Simulation summary

AgFe2SbTe4 (space group C2) | r²SCAN | magnetic moment 0.9 μB per atom
V<sub>10</sub>CuAu (space group C2/m), +1.5% shear strain between [010] and [100] | r²SCAN | mean nearest-neighbour (NN) spacing 2.485 Å | shortest Au nearest-neighbour distance 2.635 Å | longest Au bond length in the first coordination shell 3.032 Å
TiCu<sub>3</sub> (space group Fm-3m) | RPA@r²SCAN | formation enthalpy 0.0 eV per atom
Ti<sub>4</sub>GaC<sub>2</sub>Se (space group P-6m2) | GGA-PBEsol (remark: without LO-TO splitting) | maximum zone-center phonon frequency (no LO-TO splitting) 635 cm⁻¹
Eu2STe (space group P4/mmm), +3% uniaxial strain along [100] | GGA-PBEsol | magnetic moment 3.5 μB per atom
C<sub>2</sub>H<sub>6</sub>N<sub>10</sub>S<sub>2</sub> (space group P-1), +0.5% biaxial strain in the (001) plane | optB88-vdW | theoretical E<sub>g</sub> 2.2 eV
Sn<sub>2</sub>Te<sub>3</sub> (space group R-3m), +2.4% biaxial strain in the (0001) plane | r²SCAN+rVV10 | lattice strain Δd/d<sub>0</sub> of the (0001) planes -3.385 %
PbBi<sub>2</sub>HfO<sub>6</sub> (space group R3) | GGA-PBEsol | cell volume per atom 15 Å³ per atom
Mn<sub>6</sub>Te<sub>5</sub>S (space group R3), -0.8% uniaxial strain along [11-20] | PBEsol+DMFT | largest persistent d-electron local moment in the paramagnet 4.775 μ_B | largest instantaneous d-electron local moment 4.798 μ_B
CaMgSb (space group I4/mmm), -1% uniaxial strain along [001] | BEEF-vdW | density of states within about 0.2 eV of the Fermi energy 0.234 states/eV per atom | total energy per atom referenced to zero strain 0.739 meV/atom | stress along the uniaxial loading direction (positive for tension) -0.842 GPa
NiPt<sub>4</sub>Al<sub>5</sub> (space group P3m1) | PET-OMat-S (machine-learned potential) | c<sub>44</sub> 16.79 GPa | ν<sub>VRH</sub> 0.397 | longitudinal acoustic velocity (polycrystalline average) 4.032 km/s | aggregate shear-wave velocity V<sub>S</sub> 1.666 km/s | Debye temperature (elastic) 227.6 K
Fe5PtNi6 (space group Cmmm) | PBEsol+DMFT | largest persistent d-electron local moment in the paramagnet 2.344 μ_B | largest instantaneous d-electron local moment 2.645 μ_B
CoNi<sub>2</sub>Zn (space group P4/mmm) | PET-OMat-S (machine-learned potential) | lowest q = 0 optical phonon frequency ν<sub>opt</sub> (minus sign if imaginary) 139.6 cm⁻¹
PdNi<sub>2</sub>Ge<sub>4</sub> (space group R-3m) | PET-OMat-S (machine-learned potential) | c<sub>44</sub> 60.81 GPa | ν<sub>VRH</sub> 0.327 | longitudinal acoustic velocity (polycrystalline average) 4.883 km/s | aggregate shear-wave velocity V<sub>S</sub> 2.475 km/s | Debye temperature (elastic) 330.3 K
V<sub>2</sub>MoO<sub>8</sub> (space group C2/m) | r²SCAN | shortest Mo nearest-neighbour distance 1.855 Å | longest Mo bond length in the first coordination shell 1.928 Å
Mg<sub>3</sub>HgZn<sub>4</sub>S<sub>8</sub> (space group P3m1) | GGA-PBEsol | formation enthalpy -0.9 eV per atom